Compound  Space group  Functional  Lowering of the HSE06 energy gap when all spins are set parallel [eV]  Eg (HSE06, FM) [eV]
FeGeF8  C2/m  HSE06  0.65  2.59
ZnMn3F8  C222  HSE06  0.62  3.87
KFeF3 (potassium iron(II) fluoride)  Cmmm  HSE06  0.55  3.30
Zn3MnTe4  P-43m  HSE06  0.31  2.05
CrF2 (chromium(II) fluoride)  C2/c  HSE06  0.63  3.75
CaIrO3-type sodium nickel fluoride  -  HSE06  0.19  6.10
CrZrF6  I4/mmm  HSE06  0.27  3.54
Rb2MgCrF6  P4/mmm  HSE06  1.41  2.25
LaCrO3  R-3c  HSE06  0.87  3.60
monoclinic potassium chromium trifluoride  -  HSE06  0.41  3.29
perovskite potassium nickel trifluoride  -  HSE06  0.96  5.24
Cr5SBr8  C2/m  HSE06  0.89  2.02
Mn4SiO4(TeO3)Br2  P2_1/m  HSE06  0.19  3.55
orthorhombic YMnO3  Pnma  HSE06  0.79  1.91
O3-NaVO2  -  HSE06  -0.12  2.52
BeMnF4  I41/amd  HSE06  0.30  6.46
MnF2 (manganese(II) fluoride)  P4_2/nmc  HSE06  0.66  4.58
BiMnS2Br  C2/m  HSE06  0.38  2.10